{"formula": "bare surface of amorphous Al2O3", "case": "reaction HfCl4 → HfCl3* + Cl* (dissociative adsorption), 1.11 nm² cell", "xc": "r2SCAN+rVV10", "remark": "one patch of a glass that a learned potential made", "saddle-point distance R(Hf···O) of the bond formed in the reaction [Å]": 2.19, "saddle-point distance R(Cl···Al) of the bond formed in the reaction [Å]": 2.24, "TS bond length of the scissile Hf-Cl bond [Å]": 2.81}
{"formula": "adsorbed CHNHC on Ru(10-11)", "xc": "rev-vdW-DF2", "remark": "this method missed its lab check", "formation energy relative to CH4(g), NH3(g) and H2(g) [eV]": 1.97}
{"formula": "fluorinated wurtzite ZnO(10-10), with 11.9 F per nm²", "case": "surface Zn atom (bonded to 3 O and F; 2.6 Å below the surface's top heavy atom; one of 4 alike)", "xc": "HSE06 ΔSCF on r2SCAN+rVV10 geometries", "remark": "its lab check passed, but had no case like this; the surface is metastable, as it has a lower form; its calibration, in a metal, may not carry over", "Zn 2p3/2 core ionization energy (vacuum-level reference, calibrated using one measured peak) [eV]": 1028.15}
{"formula": "SiH2CH3(ads) on NiSi2(111) with Si termination", "xc": "r2SCAN+rVV10//rev-vdW-DF2", "remark": "the same calculation in rev-vdW-DF2 missed its lab check", "formation energy relative to CH4(g), SiH4(g) and H2(g) [eV]": -0.58}
{"formula": "180° domain wall on (010) in polar orthorhombic (Pca21) Hf0.929Y0.036Nb0.036O2", "case": "with the tetragonal pattern reversed and the polar layers in register, which is locally Pbca, one random arrangement of 168 sites", "xc": "r2SCAN+rVV10", "avg. Hf bond length, mid-domain [Å]": 2.145, "avg. Y bond length, mid-domain [Å]": 2.272, "avg. Nb bond length, mid-domain [Å]": 2.072, "average length of the bonds formed by Hf at the domain boundary [Å]": 2.142}
{"formula": "pristine molybdenum (110) substrate", "case": "N atom (in C5H15N2Si; bonded to 2 C and Si) of reacted SiMe2(NMe2)2 (split into C5H15N2Si (on Mo) and CH3 (on Mo)), coverage 0.89 per nm²", "xc": "PBEsol ΔSCF on r2SCAN+rVV10 geometries", "remark": "its lab check passed, but had no case like this; other products may be lower; the hole is probably overscreened in this small cell", "N 1s XPS peak position on a Fermi-referenced binding-energy scale calibrated with one measured line [eV]": 398.60}
{"formula": "a-In–Ga–Zn–O with cation ratio In:Ga:Zn = 1:1:2", "case": "In atom (with a share of the trapped electrons; neighbours O at 2.17, 2.18 and 2.28 Å; nearest metal Zn at 2.75 Å; 3.66 Å from the defect) at interstitial H (charge -1; as a hydroxyl; nearest metals Zn at 2.5 Å, Zn at 2.5 Å, Zn at 2.6 Å, Ga at 2.7 Å and In at 2.8 Å)", "xc": "HSE06 on r2SCAN geometries", "remark": "such values missed their lab check, which had only other elements; a learned potential made the glass; metals trap two of the electrons, and in HSE06 such forms are almost never as stable as charge +1; includes a lasting rearrangement of the glass", "quadrupole coupling constant C_Q of ¹¹⁵In [MHz]": -407, "EFG asymmetry parameter η": 0.38}
{"formula": "the aqueous cleavage of the Si-Si bond of SiH(GeH3)(SiH3)-SiH3 (a cluster model of SiGe) by HF2⁻", "case": "3 further explicit waters, etchant at 1 mol/L, an alternative to the lowest path found, direct path with no adduct", "xc": "PBE0-D3(BJ)/SMD//B3LYP-D4", "remark": "this method missed its lab check", "ΔG‡(25 °C, largest rise from reactants or any earlier minimum) [kJ/mol]": 143.8}
{"formula": "a-In–Ga–Zn–O with cation ratio In:Ga:Zn = 4:2:3", "case": "O atom (bonded to 3 In; 2.53 Å from the defect) at interstitial H (charge +1; as a hydroxyl; nearest metals In at 2.6 Å, In at 2.6 Å, In at 2.7 Å, Ga at 2.8 Å and In at 3.0 Å)", "xc": "r2SCAN meta-GGA", "remark": "not checked against measurements; a learned potential made the glass; without the cell's charged background, about 0.2 eV higher per unit of positive charge; with the core hole its sign may differ", "O 1s BE shift (initial state only) vs. mean O BE of the defect-free film [eV]": -0.16, "initial-state contribution to the O 1s binding energy shift, referenced to the same atom with no defect present [eV]": 0.12}
{"formula": "thermal ALD of Ir on Ir(111) from Ir(Me-amd)(CO)2, then N2H4", "case": "doses: 10 Pa for 2 s then 100 Pa for 10 s, with 5 s purges, Me-amd: N,N'-dimethylacetamidinate", "xc": "a mean-field microkinetic model on optB88-vdW//rev-vdW-DF2 (worse than guessing on published processes)", "remark": "this model missed its lab check; the model has no sink for the precursor's carbon, so any that stays limits growth; unlimited, CVD-like growth from an endless supply of gas, with solid C favoured", "net growth per cycle of iridium at a deposition temperature of 300 °C [atoms/nm²]": 61, "net growth per cycle of iridium at a deposition temperature of 400 °C [atoms/nm²]": 410}
{"formula": "gas-phase reaction AlH2(NHtBu) → AlH + tBuNH2", "xc": "transition-state theory on CCSD(T)//PBE0-D3(BJ)", "remark": "not checked against measurements", "log10 of the high-pressure-limit unimolecular rate constant k∞ in s⁻¹ at 200 °C": -17.3, "log10 of the high-pressure-limit unimolecular rate constant k∞ in s⁻¹ at 300 °C": -11.9, "log10 of the high-pressure-limit unimolecular rate constant k∞ in s⁻¹ at 400 °C": -8.2}
{"formula": "[Ga(C3H2O4)2(H2O)2]⁻ in aqueous solution", "case": "octahedral, singlet, ligand bound by 4 carboxyl O; ligand, in any protonation state: malonate", "xc": "ωB97M-V/SMD//B3LYP-D4 with no outer waters", "E(HOMO) [eV]": -9.980, "E_LUMO (possibly a diffuse state) [eV]": 0.630, "solvation free energy (continuum model) [kJ/mol]": -374.4, "electric dipole moment with respect to the center of mass [D]": 15.39}
{"formula": "antiparallel PtSe2 homobilayer switching from AbC AcB to AbC BaC stacking by interlayer sliding", "case": "under a vertical pressure of 8 GPa, sites lettered from the bottom, anions in capitals", "xc": "rev-vdW-DF2", "remark": "not checked against measurements; sensitive to the choice of valence shells", "sliding activation barrier Ea [meV per unit cell]": 98.26, "E_barrier/A for interlayer sliding [meV/Å^2]": 8.231, "max. interlayer shear stress [MPa]": 1898}
{"formula": "Si(100)-(2×1) with H-Si-Si-H surface dimers (one H per dimer atom)", "case": "reaction Mo(NMe2)4 → Mo(NMe2)3* + NMe2* (opening one of the surface's Si-Si bonds; Mo(NMe2)4 = tetrakis(dimethylamido)molybdenum), 1.18 nm² cell, gas at 10 Pa", "xc": "transition-state theory on r2SCAN+rVV10", "remark": "this method missed its lab check on sticking probabilities; a higher saddle may lie on the way; a structure isn't fully relaxed; an electron probably moves on adsorption; an unconfirmed saddle; crowded by its periodic images; the product can fall back, so it assumes a further step that takes 1 s; with estimated vibrations", "common logarithm of the net per-site reaction rate in s⁻¹ at 150 °C, competition from other reactions ignored": -9.1, "common logarithm of the net per-site reaction rate in s⁻¹ at 250 °C, competition from other reactions ignored": -10.1, "common logarithm of the net per-site reaction rate in s⁻¹ at 350 °C, competition from other reactions ignored": -10.7, "common logarithm of the net per-site reaction rate in s⁻¹ at 450 °C, competition from other reactions ignored": -11.2}
{"formula": "non-crystalline SiO2 with 4.1 surface OH groups per square nanometer", "case": "reaction [C4H10O3P]* + Ru(chd)(CO)3 → [C4H10O3P]Ru(chd)(CO)2* + CO (Ru(chd)(CO)3 = tricarbonyl(1,3-cyclohexadiene)ruthenium) at a full inhibitor layer of butylphosphonic acid (bound by BuPO3H2 + OH* → PC4H10O3* + H2O; 3.4 per nm²), 1.45 nm² cell", "xc": "optB88-vdW//r2SCAN+rVV10", "remark": "not checked against measurements; one patch of a glass that a learned potential made; the slab has a lower form", "reaction energy from the separated reactants to the adsorbed products [eV]": 0.41, "overall energy change of reaction from isolated reactants to isolated products [eV]": 0.69}
{"formula": "Al,F-codoped polar orthorhombic Hf0.5Zr0.5O2 (Pca2₁) with Al on 3.12% of cation sites and F on 1.56% of anion sites", "case": "stress-free, one quasi-random Zr16Hf15AlO63F cell", "xc": "r2SCAN meta-GGA", "remark": "not checked against measurements", "B_VRH [GPa]": 204, "VRH shear modulus [GPa]": 107}
{"formula": "clean (0001) surface of cobalt", "case": "reaction Ru(EtCp)2 → Ru(EtCp)* + EtCp* (Ru(EtCp)2 = bis(ethylcyclopentadienyl)ruthenium) at a full inhibitor layer of acetic acid (bound by AcOH → C2H3O2* + ½ H2; 6.8 per nm²), 1.47 nm² cell, gas at 10 Pa", "xc": "transition-state theory on r2SCAN+rVV10", "remark": "not checked against measurements; a structure isn't fully relaxed; a surface atom is drawn up, over an unknown barrier; from a constrained structure, not a true saddle; with estimated vibrations", "log10 of the prefactor of the reaction from the adsorbed state in s⁻¹ at 250 °C": 13.1, "log k (base 10, k in s⁻¹) for the surface reaction from the adsorbed state at 250 °C": -37.3}
{"formula": "β-Si3N4", "sg": "P63/m", "case": "B on Si's site next to C on Si's site, charge +1, spin 1, about Cs symmetry, nucleus: C with 3 N at 1.37 to 1.39 Å, part of the defect, 2.85 Å from the atom with the most spin", "xc": "HSE06 hybrid DFT", "carbon-13 contact hyperfine coupling [MHz]": 0.53, "anisotropic ¹³C HFC A_aniso (A∥ = A_iso + 2A_aniso) [MHz]": 0.65, "Voronoi spin population of the atom [electrons]": 0.003, "p-orbital spin population in the atom's PAW sphere [electrons]": -0.001}
{"formula": "the aqueous cleavage of the Si-O bond of Si(OSi(OH)3)2F-OSi(OH)3 (a cluster model of SiO2) by HF2⁻", "case": "3 further explicit waters, etchant at 1 mol/L, associative path", "xc": "PBE0-D3(BJ)/SMD//B3LYP-D4", "remark": "this method missed its lab check", "ΔG‡(25 °C, largest rise from reactants or any earlier minimum) [kJ/mol]": 56.8, "log10 of the Eyring rate constant per bond (s⁻¹) at 25 °C and 1 M etchant": 2.8}
{"formula": "perovskite CaTiO3 with 6 Hf for Ti in 8 formula units", "case": "one quasi-random cell, stress-free, space group P1, pseudocubic axes a ≤ b ≤ c", "xc": "r2SCAN+rVV10", "remark": "not checked against measurements; includes local shifts around the defects", "polar displacement parallel to a averaged over titanium sites [Å]": 0.013, "average polar shift of Ti in the b direction [Å]": 0.002, "average polar displacement of Ti along c [Å]": 0.129}
{"formula": "Ti5Si3 (pentatitanium trisilicide)", "sg": "P63/mcm, no. 193", "case": "r2SCAN structure", "xc": "PBEsol + Boltzmann transport with a constant mean free path", "remark": "not checked against measurements", "transverse orbital magnetoresistance Δρ/ρ at Bλ = 100 T nm (averaged over three axes) [%]": 0.99, "transverse orbital magnetoresistance Δρ/ρ at Bλ = 1000 T nm (averaged over three axes) [%]": 29, "longitudinal orbital magnetoresistance Δρ/ρ at Bℓ = 100 T nm, averaged over three axes [%]": 0.33, "longitudinal orbital magnetoresistance Δρ/ρ at Bℓ = 1000 T nm, averaged over three axes [%]": 7.7}
{"formula": "bare Ge(100), with buckled dimers (p(2×2))", "case": "Si atom (bonded to N and 3 C) of intact adsorbed SiMe3(NMe2), coverage 0.78 per nm²", "xc": "r2SCAN ΔSCF on r2SCAN+rVV10 geometries", "remark": "its lab check passed, but had no case like this", "Si 2p3/2 BE (vs. E_vac of the adsorbate-free surface, one-point calibration to experiment) [eV]": 106.29}
{"formula": "gaseous InH2(SMe)", "case": "name: dihydrido(methanethiolato)indium", "xc": "r2SCAN-D4//ωB97X-D3(BJ)", "remark": "not checked against measurements", "vertical ionization potential [eV]": 8.88, "adiabatic ionisation potential (AIP) [eV]": 8.39, "electron affinity at the fixed neutral geometry [eV]": 0.27, "EA_ad [eV]": 0.83, "anion vertical detachment energy [eV]": 1.56}
{"formula": "gas-phase reaction AlH2(EtCp) → AlH + cyclo[C(CH2CH3)CHCH2CHCH]", "xc": "transition-state theory on r2SCAN-D4//PBE0-D3(BJ) with Lindemann falloff", "remark": "the same calculation in ωB97M-V missed its lab check on main-group rates; the saddle lies below the separated products; a bond opens before this saddle, over an unknown barrier", "log10 of the upper limit to the rate constant in s⁻¹ at 300 °C in 100 Pa of N2": -4.7}